A free-standing 2D crystal of ZrTeS4 in P2/m, #10 (2 layers) was studied in LDA (remark: doubtful), where its effective mass of electrons equals 0.39 m0. Y incorporated on the U sublattice in U3As4 in I-43d, #220 (1 in 12) was studied in HSE06 (remark: doubtful: the cells may be in different spin or electronic states, so their differences needn't come from the stated change), where its density of states within about 0.4 eV of the Fermi energy equals 0.149 states/eV per atom, its near-E_F spin polarization equals 43.32 % and its maximum atom-resolved spin moment equals 1.886 Bohr magnetons. Within HSE06, Zr incorporated on the Lu sublattice (site 2 of 3) in Lu2Te3 in R-3, #148 (1 in 12) (remark: doubtful: it includes the strain energy of another functional's geometry) is found to have a substitution energy E_sub of 1.8 eV. Within SOGGA, Mg8YAg4 in C2/m is found to have a density of states within about 0.4 eV of the Fermi energy of 0.498 states/eV per atom. Within LDA, MgZn5S4Se2 in P3m1, #156 is found to have a calculated max. energy gap near E_F of 1.423 eV and a calculated gap between the highest occupied and lowest unoccupied levels of 1.423 eV. Ta2MoGe2Si4 in C2, #5 was studied in MACE-MPA-0 (machine-learned potential) (remark: without LO-TO splitting), where its highest-frequency Γ mode without LO–TO splitting equals 351 1/cm. Within PBEsol, the (11-20) surface of Au3AgZn4 in R-3m (6.6 Å film) is found to have a specific surface energy of 1.0 J/m^2. The (100) surface of RaSr2F6 in I4/mmm (4.2 Å film) was studied in HSE06, where its average nearest-neighbor distance ⟨d_NN⟩ equals 2.422 Å, its film thickness t from the outermost nuclear positions equals 2.955 Å and its separation of the closest pair of atoms equals 2.348 Å. A neutral O interstitial in Pb2CdSeTe2 in P3m1 (24-atom cell, from the pure elements) was studied in HSE06 (remark: doubtful: it includes the strain energy of another functional's geometry), where its defect formation energy equals -0.5 eV. Cd2Zn5S5Se2 in R3m, #160 was studied in PBEsol, where its G_VRH equals 26.27 GPa, its polycrystalline Young's modulus (Hill) equals 69.84 GPa, its elastic constant C11 equals 108.0 GPa and its elastic constant C12 equals 48.40 GPa. In incorporated on the Sn sublattice in CaSnF6 in Fm-3m, #225 (1 in 4) was studied in vdW-DF, where its calculated max. energy gap near E_F equals 5.429 eV and its calculated gap between the highest occupied and lowest unoccupied levels equals 0.000 eV. A neutral Cd vacancy (site 2 of 2) in Ba2Cd2Sb3 in C2/m (28-atom cell) was studied in r2SCAN, where its mean outward relaxation of the nearest neighbours around the defect equals -0.007 Å and its maximum host-atom displacement Δr_max equals 0.171 Å. Ga3AlP3As(100) surface in Pmm2, #25 (9.7 Å film) was studied in r2SCAN, where its ionisation energy equals 5.5 eV. Within HSE06, ZrPd5In4(110) surface in P4/mmm, #123 (9.4 Å film) (remark: doubtful) is found to have a density of states within about 0.2 eV of the Fermi energy of 0.318 states/eV per atom. Within LDA, a free-standing 2D crystal of HfSn2S3Se3 in R3, #146 (3 layers) (remark: doubtful: the gap is so narrow that the bands may be crossed or inverted) is found to have a calculated smallest direct gap of 0.565 eV. Within r2SCAN, TlTaF6 in R-3m, #166 is found to have an effective mass of electrons of 2.35 m0. Within HSE06, LaCuO3(001) surface in P2_1/c, #14 (12.5 Å film) is found to have an average nearest-neighbor distance ⟨d_NN⟩ of 1.911 Å, a film thickness t from the outermost nuclear positions of 11.30 Å and a separation of the closest pair of atoms of 1.783 Å. A sheet of Ga4Se3S in Cm (1 layer) was studied in r²SCAN+D3(BJ) (remark: doubtful), where its orientationally averaged effective hole mass (harmonic average) equals 3.056 m0. Within PBEsol, InSnBr3(10-10) surface in R-3, #148 (8.9 Å film) is found to have an ionisation energy of 5.5 eV. Zn5SSe3Te(11-20) surface in R3m, #160 (8.0 Å film) was studied in HSE06, where its calculated smallest direct gap equals 2.730 eV. Within r²SCAN+SOC, Rh2Al3 in P-3m1, #164 is found to have a density of states within about 0.2 eV of the Fermi energy of 0.550 states/eV per atom. A neutral Pt vacancy in Ca2PtGe2 in C2/m (30-atom cell, from the pure elements) was studied in HSE06 (remark: doubtful: it includes the strain energy of another functional's geometry), where its defect formation energy equals 2.7 eV. Fe5GaAl2 in I4/mmm, #139 was studied in PBEsol+DMFT, where its largest screened d-shell local moment in the paramagnetic phase equals 2.161 Bohr magnetons and its largest equal-time local magnetic moment of any d shell equals 2.498 Bohr magnetons. Within PBEsol, Sr2MgAu4Si3 in P-4m2, #115 is found to have a density of states within about 0.4 eV of the Fermi energy of 0.388 states/eV per atom. Neutral interstitial Ba in Ba4Pd3 in I-43d, #220 (28-atom cell) was studied in r2SCAN, where its density of states within about 0.4 eV of the Fermi energy equals 0.606 states/eV per atom. Within LDA, Bi3InSe6(010) surface in P2_1/m, #11 (4.1 Å film) (remark: doubtful: it includes the strain energy of another functional's geometry) is found to have a specific surface energy of 0.4 J/m^2. Within PBEsol, Hf15PdN16 in Fmm2, #42 is found to have a unit-cell parameter a of 9.013 Å, a unit-cell parameter b of 12.77 Å and a lattice parameter c of 12.81 Å. Within rVV10, neutral antisite S on the Ge sublattice in GeSH2 in Cm, #8 (36-atom cell, from the pure elements) (remark: doubtful: it relaxed to a cell whose proportions differ from the given one's by over 8%) is found to have a defect formation energy of 2.1 eV. Within HSE06, ScCuOS(11-20) surface in R-3m, #166 (7.2 Å film) is found to have an ionisation energy of 5.6 eV. Within PBEsol, RbCl3 in P-1, #2 (remark: doubtful) is found to have an effective mass of electrons of 0.57 m0. Within TM, Cs4PdPtTe4 in C2/m, #12 is found to have a heat of formation of -0.8 eV/atom. The (11-20) surface of delafossite PdCoO2 in R-3m (4.2 Å film) was studied in PET-OMat-S (machine-learned potential), where its specific surface energy equals 1.3 J/m^2.